Ca0.917Sr0.083Ta2O6 in Pnma, random solid solution / r²SCAN / mixing energy 1.5 meV per atom / mixing enthalpy interaction parameter 0.171 eV per shared site / ρ_calc 7.42 g/cm3 / relative volume deviation from Vegard's law 0.0 %
SrAg2Al3 in P6/mmm, (10-11) surface, ending in Ag over Al / r²SCAN / E_vac − EF 4.12 eV
SrIr2B2 (001) in Fddd, Ir-terminated, with SrB2 beneath / r²SCAN / shift of the outer Ir atoms toward the vacuum, relative to the slab midplane -0.26 angstrom
IrSn4 in I41/acd, neutral vacant tin site (VSn), Sn-rich / r²SCAN / formation energy before geometry optimization 1.97 eV / variation of the total magnetic moment 0.0 μ_B
hexagonal barium monoaluminate (10-11) in P63, O-terminated, with 2 O beneath and, on the other side, terminated by 3 O, with Al beneath / r²SCAN / average surface formation energy 1.49 J m-2 / occupied surface-state energy relative to the VBM 1.18 eV / depth of empty surface states below the conduction band minimum 0.49 eV / mean direction-averaged surface stress (tensile positive) 0.9 N/m
orthorhombic yttrium tungstate (011) in Pbcn, terminated by O (out of 3 O), with O, WO, O, O, O, 2 O (out of 3 O) and O beneath / r²SCAN / shift of the outer O atoms toward the vacuum, relative to the slab midplane -1.84 angstrom
Mg2HgTe3 in Cc, nickel atom occupying a magnesium lattice site (NiMg), site 4a at 0 0.08 0, in the growth that favours it most / r2SCAN+rVV10 with HSE06 band edges / defect formation energy of the +2 charge state for EF at the valence band edge 0.84 eV / defect formation energy of the +1 charge state for EF at the valence band edge 0.57 eV / defect formation energy of the 0 charge state for EF at the valence band edge 0.82 eV / defect formation energy of the -1 charge state for EF at the valence band edge 2.21 eV / defect formation energy of the -2 charge state for EF at the valence band edge 4.44 eV
HfTaTe4 in P2/m / r2SCAN+rVV10 / overall nucleus-to-nucleus thickness of the 2D sheet 3.58 angstrom / layer strain upon isolation from the bulk 0.2 % / bulk interlayer spacing 7.00 angstrom / nearest atom-pair distance across the interlayer gap 4.03 angstrom
SnS2 (tin(IV) sulfide) in R-3m, gallium atom occupying a tin lattice site (GaSn), site 6c at 0 0 0.44, in the growth that favours it most / r2SCAN+rVV10 with HSE06 band edges / defect formation energy of the +1 charge state for EF at the valence band edge 1.12 eV / defect formation energy of the 0 charge state for EF at the valence band edge 1.54 eV / defect formation energy of the -1 charge state for EF at the valence band edge 2.24 eV
CuCd2InS4 in I-42m, (110) surface, ending in CuInS2 over S, from the bulk band edges / HSE / IP 6.01 eV
RbMnP2O7 (001) in P21/c, terminated by a half-occupied layer of O, with O, Rb, P, PO, O, Mn2O6, O, PO, P, Rb, O and 2 O beneath, from the bulk band edges / HSE / IP 8.18 eV
alpha-aluminium oxide, zinc–vacancy complex (ZnAl–VAl) / r²SCAN (remark: Zn_Al–v_Al can rearrange into a lower defect; v_Al can rearrange into a lower defect) / binding energy of the complex (positive if bound) for Zn_Al (q = -1) + Va_Al (q = 0) → (Zn_Al-Va_Al) (q = -1) 0.36 eV / binding energy of the complex (positive if bound) for Zn_Al (q = -1) + Va_Al (q = -1) → (Zn_Al-Va_Al) (q = -2) -0.01 eV / binding energy of the complex (positive if bound) for Zn_Al (q = -1) + Va_Al (q = -2) → (Zn_Al-Va_Al) (q = -3) -0.33 eV